Calculated properties

HSE06 gives Ti2VFe6AlSi2 (space group Immm) a computed bandgap of 1.55 eV.